Formula  Symmetry  System  Functional  Remark  Density of states within about 0.4 eV of the Fermi level [states/eV per atom]
IrSr2Zn  No. 160  neutral V(Ir) center, 28 atoms per supercell  HSE06  -  0.502
ScAuAl  P-62c  -  rMS-RPBEl  -  0.446
Pt6Pd2Cu  P-6m2  Ga substituting for Pt (next to 3 Cu and 9 Pt), 4.17% Ga  PBEsol  doubtful  1.252
N3TaW2  No. 156  -  MS0  -  0.596
Cd4SnSe5  C2/m  Zn substituting for Cd (site 1 of 2), 1 in 12  HSE06  -  0.079
As3STe4Y8  No. 166  -  r²SCAN  -  0.366
Al5RhW2  No. 123  -  AM05  -  0.604
CLa3Tl  No. 221  neutral V(La) center, 35 atoms per supercell  PBEsol  -  0.792